Computed values

| Compound | Space group | Method | Shear modulus G [GPa] | Young modulus [GPa] |
|---|---|---|---|---|
| Mg2V2O7 | C2/m, #12 | r2SCAN | 45.1 | 119 |